compound & space group & system & theory & remark & result & observed \\
\hline
Ru2PtNi & P4mm & (110) surface, 7.6 Å film & MACE-MPA-0 (machine-learned potential) & - & surface formation energy 2.4 J m⁻² & - \\
FeCoNi₂ & P4mm & - & PBEsol & - & magnetic moment 1.4 μB per atom & - \\
In₈Al₃GaP₁₂ & P1 & - & PBEsol & - & volume 24 Å³/atom & - \\
ZrTiO₄(100) slab & I4̄m2 & 7.8 Å slab & BLYP & doubtful: it includes the strain energy of another functional's geometry & surface formation energy 0.5 J m⁻² & - \\
LaScSi & I4/mmm & (100) surface, 4.3 Å film & PBE & - & density of states within about 0.2 eV of the Fermi energy 1.267 states/eV per atom & - \\
NiSi2 & Fm-3m & neutral Ni vacancy, 24-atom cell, Ni-rich & PBE & - & energy of formation 2.3 eV & - \\
zinc-blende SiGe & F-43m & neutral Ge-on-Si antisite, 32-atom cell & GFN1-xTB (tight binding) & - & calculated largest energy gap near the Fermi level 0.342 eV; calculated energy gap between occupied and unoccupied states 0.342 eV & Si0.5Ge0.5 (alloy, amorphous): optical gap = 1.43 eV (film, hydrogenated a-Si,Ge:H, about 50 at.% Ge, magnetron sputtered, Tauc plot) \\
GeSiO₄(010) slab & Cc & 13.3 Å slab & HSE06@PBE & - & calculated smallest valence-to-conduction band gap at the same k-point 4.566 eV & - \\
MoSeTe & P6̄m2 & Sb(Te), substitution level 1/8 & optB88-vdW & doubtful: it includes the strain energy of another functional's geometry & substitutional energy 1.0 eV & - \\
TaSiC₂(112̄0) slab & R3m & 9.6 Å slab & PBEsol & - & density of states within about 0.2 eV of the Fermi energy 0.267 states/eV per atom & - \\
CdZnSeTe & P3m1 & - & PBE & - & volume 30 Å³/atom & - \\
LaGaTe3 & P3m1 & - & PBE+D3(BJ) & - & cell parameter a 4.404 Å; lattice constant c 10.26 Å; D_calc 5.697 g/cm³; ⟨d_NN⟩ 2.840 Å; average distance d_avg from Ga to the 4 nearest atoms 2.725 Å & LaGaTe3 (hexagonal): density = 6.41 g/cm³ (X-ray density) \\
Ti4MoN5 & C2/m & (100) surface, 17.2 Å film & PBEsol & - & density of states within about 0.2 eV of the Fermi energy 0.383 states/eV per atom & - \\
Ta₂Rh₂TeS₇ & - & 2D sheet & RPBE & doubtful & electron affinity 4.8 eV & - \\
PbSnSe2Te & R3m & sheet, 1 layer & rVV10 & - & ⟨d_NN⟩ 2.882 Å; thickness d from the bottommost to the topmost atom 7.666 Å; cell parameter a 4.145 Å & - \\
ZrSnSSe₃ & P3m1 & Sb(Se) (site 3 of 3), 8.33% Sb doping, +2.4% biaxial strain in the (0001) plane & r²SCAN & - & calculated energy gap between occupied and unoccupied states 0.000 eV & - \\